Relaxed structures from a DFT study of the reaction O-H* + O-Ta(NtBu)(NEt2)2* → (O)2Ta(NtBu)(NEt2)* + HNEt2 (later ligand exchange; following O-H* + Ta(NtBu)(NEt2)3 → O-Ta(NtBu)(NEt2)2* + HNEt2; the grafted Ta is bonded to two O and one OH of the surface) on hydroxylated monoclinic HfO2(001), with 7.6 bridging OH per nm²

They can include metastable forms, forms that only their symmetry keeps from distorting, and reference structures, such as a clean host or a free molecule. Many lattices were held, and may come from another functional. Learned potentials proposed many of the starting structures, and made any amorphous part.

A slab (8 C, 33 H, 32 Hf, 2 N, 72 O and 1 Ta atoms), relaxed in r2SCAN+rVV10 with the first 36 atoms held:
148
Lattice="10.179 0 0 0 10.3684 0 0 0 30" pbc="T T F"
H 3.292 1.962 6
H 8.381 1.962 6.001
H 3.289 7.146 6
H 8.379 7.145 6
O 3.831 1.323 6.473
O 8.92 1.324 6.473
O 3.829 6.508 6.472
O 8.919 6.507 6.472
H 0.565 0.193 6.641
H 5.654 0.192 6.641
H 0.564 5.377 6.64
H 5.653 5.374 6.643
O 4.339 3.886 6.775
O 9.429 3.885 6.775
O 4.34 9.07 6.774
O 9.429 9.07 6.774
O 1.188 0.791 7.1
O 6.277 0.791 7.099
O 1.187 5.975 7.099
O 6.276 5.973 7.1
Hf 2.993 4.966 7.691
Hf 8.083 4.966 7.691
Hf 2.994 10.15 7.691
Hf 8.083 10.15 7.691
Hf 5.069 2.406 7.925
Hf 10.158 2.406 7.924
Hf 5.069 7.59 7.924
Hf 10.158 7.59 7.924
O 1.733 3.438 8.218
O 6.823 3.437 8.218
O 1.733 8.621 8.218
O 6.823 8.621 8.218
O 3.591 1.225 9.029
O 8.681 1.225 9.029
O 3.592 6.409 9.028
O 8.681 6.409 9.028
O 4.035 3.887 9.308
O 9.121 3.89 9.309
O 4.036 9.071 9.304
O 9.121 9.07 9.305
O 5.905 1.64 9.822
O 0.809 1.654 9.836
O 0.805 6.838 9.841
O 5.907 6.819 9.824
Hf 2.464 2.775 10.201
Hf 7.552 2.772 10.194
Hf 2.466 7.955 10.193
Hf 7.551 7.955 10.196
Hf 4.695 0.22 10.65
Hf 9.79 0.213 10.645
Hf 4.694 5.401 10.653
Hf 9.788 5.399 10.659
O 1.306 4.278 10.929
O 6.381 9.439 10.942
O 1.306 9.452 10.925
O 6.373 4.244 10.962
O 3.127 1.325 11.594
O 8.219 1.325 11.584
O 3.127 6.509 11.591
O 8.211 6.513 11.607
O 3.623 3.839 11.87
O 8.7 3.835 11.862
O 3.623 9.018 11.861
O 8.709 9.021 11.86
O 0.345 0.871 12.53
O 5.461 0.926 12.512
O 5.46 6.106 12.516
O 0.335 6.058 12.556
Hf 2.057 4.946 12.82
Hf 7.141 4.956 12.81
Hf 2.052 10.125 12.802
Hf 7.151 10.15 12.801
Hf 4.286 2.398 13.275
Hf 9.366 2.385 13.255
Hf 4.266 7.573 13.262
Hf 9.366 7.592 13.27
O 0.883 3.459 13.57
O 0.874 8.652 13.587
O 5.932 8.715 13.631
O 5.922 3.566 13.68
O 7.796 1.282 14.145
O 2.703 1.273 14.152
O 2.722 6.459 14.152
O 7.784 6.464 14.205
O 3.177 3.94 14.429
O 8.281 3.94 14.41
O 3.164 9.125 14.415
O 8.25 9.145 14.412
O 4.968 1.751 15.245
O 10.064 1.775 15.256
O 5.009 6.936 15.257
O 10.053 6.974 15.274
Hf 1.674 2.734 15.503
Hf 1.685 7.917 15.517
Hf 6.729 8.008 15.486
Hf 6.689 2.857 15.597
Hf 8.889 5.345 15.725
Hf 3.73 0.203 15.772
Hf 8.79 0.263 15.777
Hf 3.824 5.32 15.814
O 0.531 4.462 16.165
O 0.456 9.578 16.272
O 5.567 9.605 16.32
O 5.534 4.368 16.504
H 1.168 5.128 16.543
O 2.361 1.249 16.695
O 7.378 1.289 16.68
O 2.378 6.406 16.667
H 1.077 10.2 16.711
H 6.192 10.28 16.691
O 7.429 6.497 16.768
O 7.995 9.025 16.95
O 2.851 3.78 16.969
O 8.001 3.895 16.96
O 2.91 8.987 16.957
H 3.387 3.142 17.449
H 8.611 8.415 17.368
H 3.415 8.36 17.482
Ta 7.046 5.144 18.146
H 3.948 5.299 18.254
H 0.155 7.15 18.292
H 0.835 4.788 18.83
H 4.589 7.588 19.081
N 8.409 5.53 19.238
C 4.203 5.471 19.3
C 10.035 7.3 19.337
H 2.875 7.175 19.351
H 9.231 8.043 19.382
N 5.587 5.099 19.54
C 3.903 6.929 19.63
H 3.516 4.812 19.85
C 0.505 4.931 19.862
H 0.721 7.704 19.871
C 9.566 5.975 19.954
H 0.155 3.969 20.247
H 1.367 5.251 20.457
H 6.1 2.666 20.741
H 4.036 7.148 20.693
C 5.816 4.798 20.956
H 4.422 3.125 21.061
H 6.865 4.981 21.184
C 5.463 3.356 21.303
C 9.21 6.21 21.428
H 8.375 6.91 21.514
H 5.225 5.482 21.583
H 8.927 5.269 21.908
H 10.068 6.622 21.968
H 5.607 3.166 22.371
